Computed values

| formula | symmetry | system | functional | remark | result | expt. |
|---|---|---|---|---|---|---|
| Zr2ZnC | P63/mmc | - | MS2 | doubtful: it includes the strain energy of another functional's geometry | formation enthalpy -0.6 eV atom⁻¹ | - |
| NiAu4In | P4/mmm, no. 123 | - | PBEsol+DMFT | - | max. long-lived d moment (PM state) 0.354 μ_B; maximum instantaneous local moment of a d shell 1.009 μ_B; ratio of the quasiparticle effective mass to the band mass 1.725 | - |
| MoCu | Pmmn, no. 59 | - | hybrid DFT (HSE06) | - | theoretical bandgap energy 0.0 eV | - |
| ZrIn2Ga | I4/mmm, no. 139 | - | hybrid DFT (HSE06) | - | lowest Γ-point phonon frequency excluding acoustic modes (imaginary reported as negative) 88.47 1/cm | - |
| ScV2N | Cmmm, no. 65 | - | PET-MAD-S 1.6 (machine-learned potential) | without LO-TO splitting | maximum zone-center phonon frequency (no LO-TO splitting) 644 1/cm | - |
| MgCdZn2Se2S2 | C2, no. 5 | - | r2SCAN+D3(BJ)-ATM | - | me* 0.18 m_0 | - |
| BaSrNF | R3m, no. 160 | - | MS0 | - | theoretical direct band gap 2.449 eV | - |
| SnSiO4 | P63, no. 173 | - | DFT (PBEsol) | doubtful: the cell and its end members may not have kept one structure | mixing enthalpy with respect to P6322 SiO2 and P6322 SnO2 8.695 meV/atom | - |
| MgHfPd2 | Fm-3m | - | DFT (r2SCAN) | - | a 6.477 angstrom; calculated density 10.16 g cm⁻³; mean nearest-neighbour (NN) spacing 2.804 angstrom; shortest bond length from Mg to its first coordination sphere 2.804 angstrom; first-shell Mg bond distance (max.) 2.804 angstrom | - |
| MgZr2C | R-3m, no. 166 | - | r2SCAN+SOC | - | density of states within about 0.2 eV of the Fermi energy 0.416 states/eV per atom; mean carrier speed at the Fermi energy 3.721 10⁵ m/s | - |
| TaPd2Ni | P4/mmm | -3.6% biaxial strain in the (001) plane | PET-OMat-S (machine-learned potential) | - | E_strained − E_unstrained 29.47 meV/atom; average in-plane stress (σxx + σyy)/2 (tensile > 0) -9.684 GPa | - |
| Cu2SnTe3 | Imm2 | -0.8% biaxial strain in the (001) plane | PBEsol+D3 | - | density of states within about 0.2 eV of the Fermi energy 0.144 states/eV per atom | - |
| Ba4MgTe5 | R-3m, no. 166 | - | DFT (PBEsol) | - | bulk modulus 35 GPa | - |
| Hf2Ti2CN3 | P-3m1, no. 164 | - | r2SCAN+rVV10 | - | formation enthalpy -1.6 eV atom⁻¹ | - |
| Y2Zr2GeSi | P4mm | - | PET-OMat-S (machine-learned potential) | - | elastic tensor component C44 45.81 GPa; Hill-averaged Poisson ratio 0.294; speed of sound (longitudinal, polycrystalline) 4.767 km/s; aggregate shear-wave velocity VS 2.575 km/s; Debye temperature from elastic wave velocities 301.3 K | - |
| TaP | I41md | -3.6% uniaxial strain along [001], other dimensions held | revTPSS | - | E_strained − E_unstrained 20.59 meV/atom; tension-positive uniaxial stress -12.27 GPa | - |
| Cu4AgIn | C2/m | on the lattice of Au4AgIn | DFT (PBEsol) | without LO-TO splitting | maximum zone-center phonon frequency (no LO-TO splitting) 126 1/cm | - |
| chalcopyrite CuGaSe2 | I-42d | +0.5% biaxial strain in the (100) plane | hybrid DFT (HSE06) | without LO-TO splitting | maximum zone-center phonon frequency (no LO-TO splitting) 247 1/cm | unstrained CuGaSe2 (chalcopyrite, I-42d): highest zone-centre phonon = 273 cm⁻¹ (single crystal, E mode, Raman) |
| In3PAsSb | Cm, no. 8 | - | DFT (r2SCAN) | - | mean distance between the indium site and the 4 closest atoms 2.682 angstrom | - |
| SrMg2Hf2O7 | I4/mmm, no. 139 | - | MACE-MPA-0 (machine-learned potential) | - | lowest Γ-point phonon frequency excluding acoustic modes (imaginary reported as negative) -61.41 1/cm | - |
| AgCuIn2Te4 | I-4, no. 82 | at 1 GPa | PET-OMat-S+D3(BJ) (machine-learned potential) | without LO-TO splitting | maximum zone-center phonon frequency (no LO-TO splitting) 180 1/cm | - |
| CoNiP | P4/nmm, no. 129 | - | N12 | - | formation enthalpy -0.8 eV atom⁻¹ | - |
| Zr2PdSb3 | P-4m2, no. 115 | - | hybrid DFT (HSE06) | - | theoretical bandgap energy 0.0 eV | - |
| KInO2 | P63/mmc | +2% biaxial strain in the (11-20) plane, other dimensions held | DFT-LDA | - | lowest Γ-point phonon frequency excluding acoustic modes (imaginary reported as negative) 52.91 1/cm | - |
| Al3GaP4 | Amm2 | - | MACE-MPA-0 (machine-learned potential) | - | mean atomic volume 22 Å^3/atom | - |
| Mg3Hg4S5Se2 | R3m, no. 160 | - | DFT (PBEsol) | - | mean atomic volume 25 Å^3/atom | - |
| CsCl-type NiMn | - | -1.6% uniaxial strain along [110] | r2SCAN-L | - | net magnetic moment μ 2.3 Bohr magnetons per atom | - |
| BaRa2PbF8 | P4/mmm, no. 123 | - | DFT (PBEsol) | - | theoretical bandgap energy 5.1 eV | - |
| Ga2Sb | P63/mmc, no. 194 | - | DFT (r2SCAN) | - | mean atomic volume 22 Å^3/atom | - |
| ZrAuCd4 | P6/mmm, no. 191 | - | PET-OMAD-S (machine-learned potential) | without LO-TO splitting | maximum zone-center phonon frequency (no LO-TO splitting) 174 1/cm | - |
| CaV2O4 | Fd-3m | - | DFT (r2SCAN) | doubtful: the run may have ended in a false, metastable or unconverged electronic or spin state | lowest Γ-point phonon frequency excluding acoustic modes (imaginary reported as negative) -1107 1/cm | - |
| FeIr7 | Fm-3m, no. 225 | - | HISS | not the ground state | near-EF spin polarization 6.05 %; highest spin magnetic moment among all atomic sites 3.799 μ_B | - |